Crystal, Space group, Case, Theory, Result
cadmium beryllium sulfide Cd₃BeS₄, "Pmn2₁, No. 31", temperature: 300, DFT (r2SCAN), c-axis lattice thermal conductivity at 300 K from the Boltzmann transport equation with r2SCAN 6.22 W m-1 K-1
AgCu₂PS₄, "Pmn2₁, No. 31", -, hybrid DFT (HSE06), computed minimum direct band gap 2.66 eV; bandgap calculated with spin–orbit coupling (SOC) 2.48 eV; crystallographic density Dx 4.33 g/cc; energy relative to the most stable decomposition products -3 meV per atom
lanthanum iridium selenide La₅IrSe₄, "I4/mmm, No. 139", -, "Meep, on r2SCAN", wire-grid polarisation extinction ratio for 365 nm light 14.4 dB; wire-grid polarizer transmittance at 365 nm 71 %
Cs2MnSnTe4, Fddd, -, r2SCAN+rVV10, frequency of the lowest-lying optical mode 20 cm^-1